compound & space group & case & functional & remark & result \\
\hline
Fe2Ni2Al & R-3m & - & PBEsol+SOC & - & density of states within about 0.2 eV of the Fermi level 1.033 states/eV per atom; largest spin moment on one atom 2.454 μB; largest orbital moment on one atom, in size 0.052 μB \\
PbGeSi2O8 & Immm & - & GGA-PBEsol & without LO-TO splitting & top optical phonon 849 cm-1 \\
ordered Sc0.8Al0.2N & I4/m & - & r²SCAN & - & lowest optical phonon at the zone centre (negative if imaginary) -65.25 cm⁻¹ \\
MoAl4 & R-3m & - & GGA-PBEsol & - & volume 15.9 Å³/atom \\
PtCu2Al & I-4m2 & fixed PtNi2Al cell & EAM (force field) & without LO-TO splitting & top optical phonon 312 cm-1 \\
NbAu & Pmma & fixed NbPt cell & GGA-PBEsol & - & density of states within about 0.2 eV of the Fermi level 0.694 states/eV per atom \\
PtPb2 & Fm-3m & fixed PtIn2 cell & r²SCAN & - & lowest optical phonon at the zone centre (negative if imaginary) 128.6 cm⁻¹ \\
KNa2AuO2 & Pnnm & - & WC & - & energy of formation -1.18 eV/atom \\
MgMo2Pt3 & P4/mmm & - & GGA-PBEsol & - & phonon-limited resistivity at 300 K 26.0 μΩ cm \\
Sr2ZnAsBi & Cmc21 & - & GGA-PBEsol & - & bulk modulus 36 GPa \\
Sr3VAsO8 & R3m & - & r²SCAN+D3(BJ)-ATM & doubtful & hole mass (harmonic mean over directions) 2.293 m_e \\
Cs3RbPd2Te4 & C2 & - & r²SCAN & - & hole mass (harmonic mean over directions) 0.788 m_e; highest zone-centre vibration of the computed cell 189.3 cm⁻¹; energy of mixing from Cs2PdTe2 and Rb2PdTe2 in the Immm structure 3.280 meV/atom \\